Computed values

| Formula | Space group | System | Method | ¹⁷O A-tensor eigenvalue of smallest magnitude [MHz] | Intermediate-magnitude principal value of the ¹⁷O hyperfine tensor [MHz] | Oxygen-17 hyperfine interaction tensor eigenvalue farthest from zero [MHz] | Core correction A1c to the ¹⁷O Fermi-contact hyperfine coupling [MHz] |
|---|---|---|---|---|---|---|---|
| low quartz (SiO2) | - | substitutional C impurity at the O site, charge 0, spin 1, about C1 symmetry, nucleus: O with 2 Si at 1.61 Å, 3.3 Å from the atom with the most spin | HSE | -1.92 | -1.95 | -4.29 | 0.40 |
| monoclinic HfO2 | P21/c | complex formed by a substitutional Ti impurity at the Hf site and the H interstitial, charge 0, spin 1/2, about C1 symmetry, nucleus: O with 1 Ti at 2.09 Å and 3 Hf at 2.12 to 2.22 Å, 2.09 Å from the atom with the most spin | HSE | 4.38 | 5.51 | -5.58 | 1.25 |